DFT results

Within DD-RSH-CAM, Al substituting for Cu in Sr2CuF6 [Cmce] (1 in 4) (remark: doubtful) is found to have a calculated maximum gap around the Fermi energy of 7.021 eV.
Neutral V$_\text{Rh}$ (site 2 of 3) in Y$_{4}$Rh$_{3}$Pt [P4/mmm] (32-atom cell) was studied in DFT (PBEsol), where its mean density of states in a window of roughly ±0.4 eV centred on E$_{F}$ equals 0.515 states/eV per atom.
The (0001) surface of VCo2Ni [R-3m] (12.0 Å film) was studied in DFT (r2SCAN) (remark: doubtful), where its magnetization M equals 0.28 μB per atom.
Neutral V$_\text{S}$ (site 3 of 4) in ZrSn$_{4}$S$_{4}$Se$_{6}$ [P3m1] (45-atom cell, from the pure elements) was studied in r2SCAN+D3(BJ), where its formation energy E$_{f}$ equals 1.76 eV.
Within DFT (r2SCAN), a (10$\bar{1}$0)-oriented surface of Sc$_{2}$GeS [R$\bar{3}$m] (4.3 Å film) is found to have a mean density of states in a window of roughly ±0.2 eV centred on E$_{F}$ of 0.467 states/eV per atom.
Within HSE12s, Mg4In5Ga [P4/mmm] is found to have a calculated bandgap of 0.00 eV.
Within DFT (PBEsol), a (100)-oriented surface of SrPdZnGe$_{2}$ [I$\bar{4}$m2] (4.3 Å film) is found to have a WF of 3.38 eV.
Cs$_{6}$GaBAs$_{4}$ [C2] was studied in DFT (r2SCAN), where its Voigt–Reuss–Hill shear modulus equals 4.07 GPa, its E$_{VRH}$ equals 11.09 GPa, its energy of mixing ΔE$_{mix}$ (reference states: Cs$_{3}$BAs$_{2}$ and Cs$_{3}$GaAs$_{2}$, both in space group C2/c) equals 6.563 meV/atom, its Poisson's ratio ν$_{H}$ in the Hill approximation equals 0.362, its longitudinal wave velocity of the polycrystalline aggregate equals 2.219 km/s and its transverse wave speed c$_{T}$ in a polycrystalline solid equals 1.033 km/s.
zirconium trisulfide [P2$_{1}$/m] was studied in rev-vdW-DF2, where its average volume per atom equals 20.7 Å3/atom.
Within DFT (PBEsol), a (001)-oriented surface of ScNbGe [P4/nmm] (22.1 Å film) is found to have a mean density of states in a window of roughly ±0.2 eV centred on E$_{F}$ of 0.914 states/eV per atom.
Neutral S$_\text{Se}$ (site 7 of 7) in Zn$_{8}$SSe$_{7}$ [R3m] (48-atom cell, from the pure elements) was studied in DFT (r2SCAN), where its formation energy E$_{f}$ equals -0.26 eV.
Within BLYP, a (010)-oriented surface of Pd$_{2}$Sn [Pnma] (6.5 Å film) (remark: doubtful) is found to have a mean density of states in a window of roughly ±0.2 eV centred on E$_{F}$ of 0.604 states/eV per atom.
Within EAM (force field), Fe$_{5}$CoPtNi$_{5}$ [Cm] is found to have an average volume per atom of 11.3 Å3/atom.
Nb$_{2}$W$_{3}$Mo$_{4}$ [P$\bar{3}$m1] was studied in DFT (r2SCAN), where its mean density of states in a window of roughly ±0.2 eV centred on E$_{F}$ equals 0.437 states/eV per atom.
A (010)-oriented surface of Y$_{2}$ZnSn [P2$_{1}$/m] (4.2 Å film) was studied in r2SCAN+D3(BJ)-ATM, where its WF equals 3.16 eV.
Neutral Y$_\text{i}$ in La$_{3}$Y$_{2}$Sn$_{3}$ [P6$_{3}$/mcm] (32-atom cell) was studied in DFT (r2SCAN), where its largest host-atom relaxation distance equals 2.100 angstrom.